Calculated properties

HSE06 ΔSCF on r2SCAN+rVV10 geometries predicts that a C atom (in C3H10AlN2O; bonded to 3 H and C; one of 2 alike) of the adsorbed product of the step N-AlMe(OiPr)* + N2H4 → N-Al(OiPr)(NHNH2)* + CH4 (earlier: AlMe2(OiPr) monomer binds at N-H and loses Me as CH4) on (101̄0)-oriented AlN whose outermost Al atoms each carry one NH₂ and whose outermost N atoms each carry one H (surface coverage 1.08 nm⁻²) (remark: its lab check passed, but had no case like this; the product may have lower forms) has a core-level C 1s binding energy (from the vacuum level of the adsorbate-free surface, calibrated to one measured line) of 289.36 eV.

HSE06-D3(BJ)//r2SCAN+rVV10 gives the etch step (*NH)SiF2(CH3) + H2O(g) → *NH2 + SiF2(CH3)(OH)(g) (H2O breaking the last Si-N back bond) on (101)-oriented α-cristobalite SiO₂ with 4.9 single surface silanol groups per square nanometer (lateral cell size: 1.63 nm²) (remark: r2SCAN+rVV10 missed its lab check on barriers) an activation barrier (from the adsorbed state) of 1.26 eV, a transition-state energy (relative to the separated reactants) of 0.60 eV and a reverse barrier (from the adsorbed products) of 1.23 eV.

r2SCAN with semicore states gives an O atom (bonded to 4 In at 2.15 to 2.20 Å) in indium zinc oxide (amorphous, 1 In per 2 Zn) (undefected host, quenched structure no. 4) (remark: such values missed their lab check; a learned potential made the glass) a quadrupole coupling C_Q of ¹⁷O of -0.48 MHz.

DFT-r2SCAN gives layered hexagonal (held flat) AlN with Dy on 25% of the cation sites (stress-free, one quasi-random Al36Dy12N48 cell) (remark: not checked against measurements) an energy relative to the wurtzite phase of 258.5 meV per formula unit.

HSE06 ΔSCF on r2SCAN geometries predicts that the B-H pair (B_Be–Hᵢ) in wurtzite BeO in P6₃mc (charge -2, atom: Be with 3 O at 1.56 to 1.71 Å, 1 B at 1.85 Å and 1 Be at 2.09 Å, 1.9 Å from the defect) (remark: such values missed their lab check, which had only other elements) has a core-level Be 1s binding-energy shift (relative to the perfect crystal) of -3.28 eV.

DFT-HSE06 gives interstitial H in amorphous In-Ga-Zn oxide (In:Ga:Zn = 2:1:2) (mean over 5 sites with 1 In + 1 Zn around the site) (remark: a learned potential made the glass; not checked against measurements; in r2SCAN it would probably ionise first at some sites) a lowest single-hop barrier (charge -1, H moves among the metals) of 0.68 eV.

harmonic transition-state theory on RPBE//rev-vdW-DF2 predicts that the surface reaction N₂H₄(ads) → 2 NH₂(ads) on Mo(110) with CO preadsorbed at a coverage of 12.5 nm⁻² (periodic surface cell of 1.12 square nanometres) has a log10 of the backward rate constant in s⁻¹ (300 °C, per site at unit coverages) of -6.5.

LAK on r2SCAN geometries gives a Ga atom (bonded to 4 O; 3.29 Å from the defect) at an O vacancy (charge 0; the missing O was bonded to 2 In and 2 Ga; nearest metals In at 1.8 Å, Ga at 2.1 Å, Ga at 2.1 Å, In at 2.6 Å and Ga at 3.3 Å) in indium gallium oxide (amorphous, 1 In per 2 Ga) (remark: such values missed their lab check; a learned potential made the glass) a quadrupole coupling C_Q of ⁷¹Ga of 13.2 MHz.

PBEsol on r2SCAN geometries predicts that Bi diffusion via vacancies in VN in P6̄m2 (on the N sublattice, in a pair with one N vacancy) (remark: not checked against measurements; a structure wasn't relaxed in its final electronic state; an upper bound; activation energies built on it missed their lab check) has a migration barrier (in all three dimensions) of 4.31 eV and a top of the highest hop in which the guest moves (above the lowest guest-vacancy pair) of 1.71 eV.

DFT-PBEsol predicts that Pd_5 supported on β-Si₃N₄ (101̄0) with 4.5 NH₂ per nm² and 4.5 NH per nm² (unreacted with the surface) (remark: the same calculation in r2SCAN+rVV10 missed its lab check; the flat form isn't level) has an energy of the heaped or upright form less the flat-lying form of -0.84 eV.

rev-vdW-DF2 gives subsurface interstitial O under the Ni/Si-terminated NiSi(010) surface (axes b < a < c, 1.7 O atoms/nm², most stable site 2.15 to 4.3 Å deep) (remark: metastable, as a structure with a displaced host atom lies lower) a vibrational frequency of O in the fixed host (lowest of three modes) of 292 cm⁻¹, a vibrational frequency of O in the fixed host (middle of three modes) of 360 cm⁻¹ and a vibrational frequency of O in the fixed host (highest of three modes) of 557 cm⁻¹.

DFT-r2SCAN predicts that Sc-substituted polar orthorhombic Hf₀.₂₅Zr₀.₇₅O₂ with Sc on 12.5% of cation sites and 3.12% of the O sites vacant to compensate it (zero stress, one Zr₂₁Hf₇Sc₄O₆₂ special quasirandom structure (SQS)) has a mean static permittivity (at fixed strain) of 28.9, a static permittivity along the long axis a (at fixed strain) of 21.1, a static permittivity along b (at fixed strain) of 26.6 and a static permittivity along the polar axis c (at fixed strain) of 39.0.

DFT-r2SCAN gives the recoil ejection of Ti from the surface of initially clean TiN(100) with 22.4 O atoms added per nm² (titanium at a depth of 2.15 Å from the slab's highest atom, attached through 5 Ti–O bonds, recoiling perpendicularly outward, 0 K, 0.71 nm² cell) a mean length of its Ti-O bonds to the surface (before the kick) of 1.93 Å, a Bader charge of the kicked Ti (before the kick) of 2.18 e and a mean Bader charge of the O bonded to it (before the kick) of -1.15 e.

PBE0-D3(BJ)/SMD//B3LYP-D4 predicts that the aqueous oxidation of the Si-H bond of SiH2(NH2)-H (a cluster model of hydrogen-rich nitride or polysilazane) by peracetic acid (multistep oxidation in 1 M etchant with 3 extra explicit solvent waters) (remark: this method missed its lab check; probably overstates the barrier, as another protonated group would leave first) has a Gibbs energy barrier at 25 °C (largest rise from the reactants or any minimum reached first) of 48.2 kJ/mol and a log10 of the Eyring rate per bond in s⁻¹ (25 °C, 1 mol/L of etchant) of 4.3.

PBEsol on HSE06 geometries gives the Al-Sc pair (AlSi–ScSi) in 4H-SiC (4H polytype, charge -1, spin 1/2, on the hexagonal site of Si and the quasi-cubic site of Si, about Cs symmetry, nucleus: Si with 4 C at 1.83 to 1.88 Å, 1.83 Å from the atom with the most spin, mean of 2 alike) (remark: the isotropic part lacks core polarization) an isotropic ²⁹Si hyperfine coupling a of 18.0 MHz and an axial ²⁹Si hyperfine coupling b (A∥ = a + 2b) of 0.26 MHz.

optB88-vdW//rev-vdW-DF2 predicts that the elementary step AlH(CH₃)₂* → Al(CH₃)₂* + H* on the Al/Ni-terminated NiAl(110) surface precovered by 3.0 Me-amd nm⁻² (1.64 nm² cell, Me-amd: N,N'-dimethylacetamidinate) (remark: this method puts whole depositions too far uphill) has a reaction energy (each species adsorbed separately) of -0.64 eV.

DFT-r2SCAN predicts that Fe diffusion via vacancies in NbB₂ in P6/mmm (on the Nb sublattice, in a pair with one Nb vacancy) has a Bader charge of Fe (at the transition state) of 0.48 e, a magnetic moment of Fe (at the transition state) of 2.11 μB, a relaxation volume (at the transition state) of -0.5 Å³, a shortest Fe-B distance (at the transition state) of 2.11 Å and a shortest Fe-Nb distance (at the transition state) of 2.54 Å.

r2SCAN with a full core hole predicts that an O atom (neighbours In at 2.16 Å (which has 5 O), In at 2.17 Å (5 O), In at 2.21 Å (5 O), In at 2.22 Å (6 O)) in amorphous In₂O₃ (a-In₂O₃) (defect-free quenched configuration #6, spectral broadening 1 eV, measured ZnO peak used as the energy calibration standard) (remark: not checked against measurements; a learned potential made the glass) has a peak cross-section of the O K-edge absorption (1st of 4 peaks) of 1.28 Mb, a peak cross-section of the O K-edge absorption (2nd of 4 peaks) of 0.78 Mb, a peak cross-section of the O K-edge absorption (3rd of 4 peaks) of 0.65 Mb and a peak cross-section of the O K-edge absorption (4th of 4 peaks) of 0.33 Mb.

DFT-r2SCAN predicts that an O atom (bonded to 1 In, 1 Ga and 1 Zn; 2.64 Å from the defect) at an O vacancy holding two H (charge 0; as two H on metals; the missing O was bonded to 2 In and 2 Zn; nearest metals In at 2.0 Å, Zn at 2.1 Å, Zn at 2.2 Å, In at 2.9 Å and Ga at 3.1 Å) in a-In–Ga–Zn–O with cation ratio In:Ga:Zn = 1:1:4 (remark: such values missed their lab check; a learned potential made the glass) has a quadrupole coupling C_Q of ¹⁷O of 4.92 MHz and a field-gradient asymmetry η of 0.11.

G0W0@ωB97X-D3(BJ)//ωB97X-D3(BJ) predicts that gaseous Hf(OMe)4(OH2) (name: aquatetramethoxohafnium) (remark: not checked against measurements) has a binding energy of occupied level 1 (counted from the highest, with levels of like energy grouped) of 9.9 eV, a binding energy of occupied level 2 (counted from the highest, with levels of like energy grouped) of 10.4 eV, a binding energy of occupied level 3 (counted from the highest, with levels of like energy grouped) of 10.8 eV, a binding energy of occupied level 4 (counted from the highest, with levels of like energy grouped) of 13.3 eV, a binding energy of occupied level 5 (counted from the highest, with levels of like energy grouped) of 14.7 eV and a binding energy of occupied level 6 (counted from the highest, with levels of like energy grouped) of 15.0 eV.

r2SCAN-D4//ωB97X-D3(BJ) gives the gas-phase ion-pair formation e⁻ + Cu(acac)(C2Me2) → Cu(acac)⁻ + MeC≡CMe⁺ + e⁻ (C2Me2: 2-butyne, acac: acetylacetonato) (remark: not checked against measurements) a thermochemical threshold energy at 0 K of 10.50 eV.

r2SCAN on HSE06 geometries predicts that the In-vacancy pair (InGa–VGa) in wurtzite GaN (charge 0, spin 3/2, about Cs symmetry, nucleus: N with 3 Ga at 1.94 Å, with the most spin) has a quadrupole coupling eQVzz/h of ¹⁴N of 3.54 MHz and a net spin on the atom (in its Voronoi cell) of 0.769 electrons.

TASK on r2SCAN geometries gives cubic SrTiO₃ (Pm-3m) with a 3.7% Y fraction on the Sr sublattice (6.2×10²⁰ cm⁻³) (periodic dopants in charge state q = 0, undoped lattice parameters from r2SCAN, w/o SOC) (remark: not checked against measurements; forms that distort the whole host were lower) a shift of the valence band edge on doping (aligned at the host's cores) of -0.026 eV, a spectral weight kept by the valence band edge of 99 %, a share of the valence band edge on Y of 0.1 %, a shift of the conduction band edge on doping (aligned at the host's cores) of 0.045 eV, a spectral weight kept by the conduction band edge of 100 % and a share of the conduction band edge on Y of 0.2 %.

r2SCAN+rVV10 gives the reaction GaCl(g) + H* → GaHCl* (insertion in a surface bond) at a surface N atom on H-precovered InN(0001̄) (H coverage of 3/4 monolayer, surface supercell of 1.30 nm²) (remark: not checked against measurements) an adsorption energy before reaction (negative if bound) of -1.81 eV and a reaction energy (from the separated reactants to the product) of -0.95 eV.